## Ca$_3$AsCl$_3$ [Pm$\bar{3}$m], absolute temperature 300 K
r2SCAN+rVV10 results
median free path (heat carriers): 17 nm
median speed (heat carriers): 2.7 km/s
median lifetime (heat carriers): 6.7 ps

## SrMgCoF$_6$ [P$\bar{3}$1c]
r2SCAN+U and HSE06 results
strongest infrared line: 381 cm-1
strongest infrared line's intensity: 868 km/mol
total infrared intensity: 2050 km/mol
highest polar longitudinal frequency: 535 cm-1

## Zn$_2$SeS [R3m]
r²SCAN results
remark: signs depend on the cell's orientation
electrons' part of the Pockels coefficient (r33): -2.11 pm/V
electrons' part of the Pockels coefficient (r22): 1.41 pm/V
electrons' part of the Pockels coefficient (r51): 0.97 pm/V
electrons' part of the Pockels coefficient (r13): 0.97 pm/V

## ZrNb$_2$C$_2$ [Immm]
r²SCAN results
percent change of axes for 1 percent of volume (a): 0.31
percent change of axes for 1 percent of volume (b): 0.25
percent change of axes for 1 percent of volume (c): 0.44